Simulation summary

According to r2SCAN+rVV10, adsorbed NH2 on β-Si3N4(0001) with surface Si–H and NH densities of 6.0 and 6.0 nm⁻² (coverage 0.67 per nm², reacted: its N on 1 Si, H came loose from the slab, and in the surface 1 Si-H bond opened) (remark: not checked against measurements; other products may be lower) has a reactive adsorption energy relative to the gas-phase molecule (negative = exothermic) of -0.94 eV. At the ωB97M-V//r2SCAN+rVV10 level, B2H6 on the clean wurtzite ZnO(10-10) surface (coverage 0.75 per nm², reacted: 1 of its B on 1 O, 1 of its H on 1 Zn, 1 of its B on 1 Zn, rearranged, and in the adsorbate 1 B-H bond opened) (remark: not checked against measurements; other products may be lower) shows a reactive adsorption energy relative to the gas-phase molecule (negative = exothermic) of -1.80 eV. According to ωB97M-V//r2SCAN+rVV10, SiMe3(NMe2) adsorbed on bare amorphous Al2O3 (coverage 0.90 per nm², reacted: split into SiC4H12N (on Al and O) and CH3 (on Al), 1 Si-C bond opened) (remark: not checked against measurements; one small patch, and a learned potential made the glass; other products may be lower) has a reactive adsorption energy relative to the gas-phase molecule (negative = exothermic) of -2.65 eV. At the r2SCAN+rVV10 level, Ti(NMe2)4 adsorbed on Ge(100)-(2×1), with one OH and one H on each dimer, and every OH on the same side of the row (coverage 0.78 per nm², reacted: split into TiC6H19N3O (with OH from the surface, unbound) and C2H6N (on Ge), 1 Ti-N bond opened) (remark: not checked against measurements; other products may be lower) shows a reactive adsorption energy relative to the gas-phase molecule (negative = exothermic) of -1.49 eV. At the r2SCAN+rVV10 level, SiH2I2 on a fluorinated rutile TiO2(110) slab with 5.2 terminal and 5.2 bridging F per square nanometre (coverage 0.87 per nm², reacted: split into SiHF2I (with F2 from the surface, unbound) and HI (unbound), 1 Si-H and 1 I-Si bonds opened and 1 I-H bond formed) (remark: not checked against measurements; electrons probably enter the slab's conduction band, so it's sensitive to the cell and method; depends on the slab's thickness; the surface is metastable, as it has a lower form; other products may be lower) shows a reactive adsorption energy relative to the gas-phase molecule (negative = exothermic) of -1.90 eV. According to RPBE-D3//r2SCAN+rVV10, MoCl5 adsorption on fluorinated bixbyite In2O3(111), bridging F coverage 3.4 nm⁻² (coverage 0.56 per nm², reacted: split into MoOCl4 (with O from the surface, on F and In) and Cl (on In), 1 Mo-Cl bond opened) (remark: not checked against measurements; other products may be lower) has a reactive adsorption energy relative to the gas-phase molecule (negative = exothermic) of -2.85 eV. According to rev-vdW-DF2//r2SCAN+rVV10, acetylacetone (enol) adsorbed on bare tetragonal SrTiO3(001), SrO-ended (coverage 0.83 per nm², reacted: split into C5H7O2 (on Sr) and H (on O), 1 O-H bond opened) (remark: the real surface's reconstruction is left out; other products may be lower) has a reactive adsorption energy relative to the gas-phase molecule (negative = exothermic) of -2.22 eV. According to RPBE-D3//r2SCAN+rVV10, HCOOH on clean hexagonal La2O3(0001) (coverage 0.83 per nm², reacted: split into CHO2 (on La) and H (on O), 1 O-H bond opened) (remark: other products may be lower) has a reactive adsorption energy relative to the gas-phase molecule (negative = exothermic) of -1.43 eV.